Simulation summary

formula  system  theory  ¹⁴N isotropic hyperfine coupling constant [MHz]  dipolar hyperfine coupling T of ¹⁴N (A∥ = A_iso + 2T) [MHz]  quadrupolar coupling constant CQ for nitrogen-14 [MHz]  net spin within the atom's Voronoi cell [electrons]
β-silicon nitride  tantalum-on-silicon substitution, charge 0, spin 1/2, about Cs symmetry, nucleus: N with 2 Si at 1.72 Å and 1 Ta at 2.01 Å, 2.01 Å from the atom with the most spin  PBEsol on HSE06 geometries  -1.78  2.03  -1.44  0.051